Computed values

amorphous hydrogenated silicon carbonitride (a-SiCN:H) containing 39 at.% hydrogen (Si36N22C28H54 model), one NH3 molecule, at one supercell's bottleneck, with a closest N–H contact of 2.02 Å and its centre 1.9 Å from the nearest atom of the empty host by transition-state theory on r²SCAN+rVV10 (remark: not checked against measurements; the glass is a bond-switching model; uncertain by an order of magnitude or more; a real film may be far more permeable) => log_10 of the 200 °C dilute-gas permeability through that cell, expressed in mol s⁻¹ m⁻¹ Pa⁻¹ -18.3, log_10 of the 400 °C dilute-gas permeability through that cell, expressed in mol s⁻¹ m⁻¹ Pa⁻¹ -17.4
amorphous SiO2 with 4.1 OH per 100 Å² of surface, reaction O-H* + HfCl4 → O-HfCl3* + HCl at a full inhibitor layer of bis(dimethylamino)dimethylsilane (bound by SiMe2(NMe2)2 + H* → SiC4H12N* + C2H7N; 2.1 per nm²), less one molecule per cell,, 1.45 nm² surface unit cell by HSE06-D3(BJ)//r²SCAN+rVV10 (remark: not checked against measurements; an unconfirmed saddle; one patch of a glass that a learned potential made; the reference layer relaxed to a lower form; the slab has a lower form) => ETS relative to the separated reactants -0.47 eV, reaction barrier from the adsorbed state 0.72 eV, inhibitor-induced shift in transition-state energy (inhibited minus uninhibited surface, each at its best site) 0.26 eV
reaction Ru(EtCp)(dmpd)* → Ru(cyclo[C(CHCH3)CHCHCHCH])(dmpd)* + H* on Ru(0001) precovered with 3.8 NH per nm², 1.59 nm² cell, dmpd: 2,4-dimethylpentadienyl by RPBE//rev-vdW-DF2 (remark: any barrier to entering the layer is left out) => transition-state level on the energy profile, with the gas-phase reactant as zero 2.08 eV
cubic Li2PtGa in F-43m, #216 by r²SCAN (remark: not checked against measurements) => total Fermi surface area, summed over both spins 35.5 Å⁻², average carrier speed at the Fermi level 10.1 ×10⁵ m/s, electronic density of states at the Fermi energy, N(EF) 0.329 states/(eV atom)
organosilicate glass (SiCOH) with CH3/Si = 2/3 (Si27C18O45H54 model), one Xe atom, at the minimum-energy site of one simulation cell, centre 2.93 Å from the closest atom of the guest-free glass, closest contact Xe···H = 3.29 Å by r²SCAN on r²SCAN+rVV10 geometries (remark: not checked against measurements; the glass is a bond-switching model) => solution energy (relative to the free gas, negative if bound) 0.10 eV
gas-phase reaction Ru(EtCp)(dmpd) + Si(NH2)4 → Ru(NHSi(NH2)3)(EtCp) + Hdmpd, second reactant: a molecular model of an amino group; surface modeled: silicon nitride; Hdmpd: 2,4-dimethyl-1,3-pentadiene, dmpd: 2,4-dimethylpentadienyl by PBE0-D3(BJ)//ωB97X-D3(BJ) (remark: not checked against measurements; the new group bends back onto the metal, which a surface may not allow) => heat of reaction ΔH at 298 K 126.4 kJ/mol
transition state of the gas-phase reaction HfCp2Cl2 + B(OH)(OSiH3)2 → Hf(OB(OSiH3)2)CpCl2 + CpH, singlet path; second reactant: a molecular model of boron's hydroxyl; surface modeled: silica by ωB97X-D3(BJ) => imaginary frequency magnitude 1225 cm⁻¹, Hirshfeld charge of the first reactant fragment 0.11 e
adsorbed CH3C on the (111) surface of platinum, 1.29 nm² surface supercell by rev-vdW-DF2 => work function at a coverage of 0.8 per nm² 5.48 eV, average Bader charge per adsorbate at a coverage of 0.8 nm⁻² -0.03 e, work function at a coverage of 3.1 per nm² 4.47 eV, average Bader charge per adsorbate at a coverage of 3.1 nm⁻² -0.07 e, work function at a coverage of 4.7 per nm² 4.00 eV, average Bader charge per adsorbate at a coverage of 4.7 nm⁻² -0.09 e